Simulation summary

compound, case, method, remark, result
amorphous SiO2 with 4.1 OH/nm², "reaction [C5H13O2Si]* + Mo(PhEt)2 → [C5H13O2Si]Mo(PhEt)* + PhEt (Mo(PhEt)2 = bis(ethylbenzene)molybdenum) at a full inhibitor layer of trimethoxy(propyl)silane (bound by Si(nPr)(OMe)3 + H* → SiC5H13O2* + CH4O; 2.8 per nm²), less one molecule per cell,, 1.45 nm² cell, gas at 10 Pa", transition-state theory on optB88-vdW//r²SCAN+rVV10, "not checked against measurements; from a constrained structure, not a true saddle; one patch of a glass that a learned potential made; the constraint may raise the top; the slab has a lower form; with estimated vibrations", "log10(r_net / s⁻¹) per site at 150 °C, competing reactions neglected -21.5; log10(r_net / s⁻¹) per site at 250 °C, competing reactions neglected -17.7; log10(r_net / s⁻¹) per site at 350 °C, competing reactions neglected -15.2"
amorphous Al2O3 with 7.2 OH/nm², "reaction O-[C4H12NSi]* + MoOF4 → O-MoOF3* + [C4H12NSi]F at a full inhibitor layer of bis(dimethylamino)dimethylsilane (bound by SiMe2(NMe2)2 + H* → SiC4H12N* + C2H7N; 1.8 per nm²), less one molecule per cell,, 1.11 nm² cell, gas at 10 Pa", transition-state theory on optB88-vdW//r²SCAN+rVV10, "not checked against measurements; from a constrained structure, not a true saddle; one patch of a glass that a learned potential made; other bonds change too; the slab has a lower form; with estimated vibrations", "log10(r_net / s⁻¹) per site at 250 °C, competing reactions neglected 4.2; log10(r_net / s⁻¹) per site at 400 °C, competing reactions neglected 4.2; log10(r_net / s⁻¹) per site at 550 °C, competing reactions neglected 4.1"
amorphous Si3N4 surface with 4.3 NH2 nm⁻² and 4.3 NH nm⁻², "reaction C7H5O2* + H* → PhCOOH at a full inhibitor layer of benzoic acid (bound by PhCOOH + NH2* → C7H5O2* + NH3; 4.3 per nm²), 1.16 nm² cell", transition-state theory on rev-vdW-DF2//r²SCAN+rVV10, r2SCAN+rVV10 missed its lab check on layers' densities and losses; its edge-sharing tetrahedra may be unusually reactive; one patch of a glass that a learned potential made; other bonds change too; the loss may only thin the layer; the saddle may be that of another motion; the slab has a lower form, "log10(r_net / s⁻¹) per site at 150 °C, competing reactions neglected -17.3; log10(r_net / s⁻¹) per site at 250 °C, competing reactions neglected -10.3; log10(r_net / s⁻¹) per site at 350 °C, competing reactions neglected -5.6; log10(r_net / s⁻¹) per site at 450 °C, competing reactions neglected -2.4"
Cu(111) (clean surface), "reaction CoCp2 → Co(C5H5)* + C5H5* (CoCp2 = bis(cyclopentadienyl)cobalt) at a full inhibitor layer of acetylacetone (enol) (bound by Hacac → C5H7O2* + ½ H2; 2.7 per nm²), less one molecule per cell,, 1.48 nm² cell, gas at 10 Pa", transition-state theory on r²SCAN+rVV10, "not checked against measurements; an unconfirmed saddle; the inhibitors move aside, over an unknown barrier; with estimated vibrations", "log10(r_net / s⁻¹) per site at 150 °C, competing reactions neglected -6.1; log10(r_net / s⁻¹) per site at 250 °C, competing reactions neglected -4.8; log10(r_net / s⁻¹) per site at 350 °C, competing reactions neglected -4.3"
Ru(0001) (clean surface), "reaction Hf(MeCp)2Me(OMe) → C14H19HfO* + H* (by C-H scission; Hf(MeCp)2Me(OMe) = methoxo(methyl)bis(methylcyclopentadienyl)hafnium) at a full inhibitor layer of butylphosphonic acid (bound by BuPO3H2 → PC4H10O3* + ½ H2; 5.7 per nm²), 1.57 nm² cell, gas at 10 Pa", transition-state theory on r²SCAN+rVV10, "not checked against measurements; a surface atom is drawn up, over an unknown barrier; from a constrained structure, not a true saddle; the final products' energy is unknown; the reference layer relaxed to a lower form; with estimated vibrations", "log10(r_net / s⁻¹) per site at 150 °C, competing reactions neglected -90.5; log10(r_net / s⁻¹) per site at 250 °C, competing reactions neglected -74.1; log10(r_net / s⁻¹) per site at 350 °C, competing reactions neglected -62.9"
clean (100)-oriented TiN surface, "reaction Mo(NtBu)2(NMe2)2 → Mo(NtBu)2(NMe2)* + NMe2* (Mo(NtBu)2(NMe2)2 = bis(tert-butylimido)bis(dimethylamido)molybdenum) at a full inhibitor layer of ethanol (bound by EtOH → C2H5O* + ½ H2; 6.7 per nm²), 1.78 nm² cell, gas at 10 Pa", transition-state theory on rev-vdW-DF2//r²SCAN+rVV10, "not checked against measurements; from a constrained structure, not a true saddle; the final products' energy is unknown; with estimated vibrations", "log10(r_net / s⁻¹) per site at 150 °C, competing reactions neglected -51.4; log10(r_net / s⁻¹) per site at 250 °C, competing reactions neglected -43.0; log10(r_net / s⁻¹) per site at 350 °C, competing reactions neglected -37.2"
Mo(110) (clean surface), "reaction MoCl5 → MoCl4* + Cl* at a full inhibitor layer of aniline (bound by aniline → C6H6N* + ½ H2; 2.6 per nm²), less one molecule per cell,, 1.54 nm² cell, gas at 10 Pa", transition-state theory on r²SCAN+rVV10, not checked against measurements; an upper limit; with estimated vibrations, "log10(r_net / s⁻¹) per site at 250 °C, competing reactions neglected 4.1; log10(r_net / s⁻¹) per site at 400 °C, competing reactions neglected 4.1; log10(r_net / s⁻¹) per site at 550 °C, competing reactions neglected 4.0"
amorphous HfO2 with 6.7 OH/nm², "reaction butanal → butanal* (bound by its C and its O), 1.19 nm² cell, gas at 10 Pa", transition-state theory on optB88-vdW//r²SCAN+rVV10, "r2SCAN+rVV10 missed its lab check on sticking probabilities; one patch of a glass that a learned potential made; the product can fall back, so it assumes a further step that takes 1 s; with estimated vibrations", "log10(r_net / s⁻¹) per site at 150 °C, competing reactions neglected -5.2; log10(r_net / s⁻¹) per site at 250 °C, competing reactions neglected -6.6; log10(r_net / s⁻¹) per site at 350 °C, competing reactions neglected -7.7; log10(r_net / s⁻¹) per site at 450 °C, competing reactions neglected -8.5"
W(110) (clean surface), "reaction HfCp(NMe2)3 → Hf(C5H5)(NMe2)2* + NMe2* (HfCp(NMe2)3 = (cyclopentadienyl)tris(dimethylamido)hafnium) at a full inhibitor layer of trimethoxy(phenyl)silane (bound by SiPh(OMe)3 → SiC9H13O3* + ½ H2; 1.3 per nm²), 1.48 nm² cell, gas at 10 Pa", transition-state theory on rev-vdW-DF2//r²SCAN+rVV10, "not checked against measurements; from a constrained structure, not a true saddle; the final products' energy is unknown; with estimated vibrations", "log10(r_net / s⁻¹) per site at 150 °C, competing reactions neglected -37.5; log10(r_net / s⁻¹) per site at 250 °C, competing reactions neglected -31.7; log10(r_net / s⁻¹) per site at 350 °C, competing reactions neglected -27.7"
"hydroxylated (-111) surface of monoclinic ZrO2, with 4.5 bridging OH groups per nm²", "reaction [C6H6N]* + Ru(EtCp)2 → EtCp* + [C6H6N]Ru(EtCp)* (Ru(EtCp)2 = bis(ethylcyclopentadienyl)ruthenium) at a full inhibitor layer of aniline (bound by aniline + OH* → C6H6N* + H2O; 2.3 per nm²), 1.33 nm² cell, gas at 10 Pa", transition-state theory on ωB97M-V//r²SCAN+rVV10, "not checked against measurements; from a constrained structure, not a true saddle; the product can fall back, so it assumes a further step that takes 1 s; with estimated vibrations", "log10(r_net / s⁻¹) per site at 150 °C, competing reactions neglected -26.3; log10(r_net / s⁻¹) per site at 250 °C, competing reactions neglected -24.1; log10(r_net / s⁻¹) per site at 350 °C, competing reactions neglected -22.7"
amorphous TiO2 with 4.1 OH/nm², "reaction O-[C3H9Si]* + Ti(NMe2)4 → O-Ti(NMe2)3* + [C3H9Si]NMe2 (Ti(NMe2)4 = tetrakis(dimethylamido)titanium) at a full inhibitor layer of (dimethylamino)trimethylsilane (bound by SiMe3(NMe2) + H* → SiC3H9* + C2H7N; 3.4 per nm²), 1.46 nm² cell, gas at 10 Pa", transition-state theory on rev-vdW-DF2//r²SCAN+rVV10, not checked against measurements; an unconfirmed saddle; one patch of a glass that a learned potential made; the separated products may be too high; with estimated vibrations, "log10(r_net / s⁻¹) per site at 150 °C, competing reactions neglected -31.4; log10(r_net / s⁻¹) per site at 250 °C, competing reactions neglected -26.8; log10(r_net / s⁻¹) per site at 350 °C, competing reactions neglected -23.7"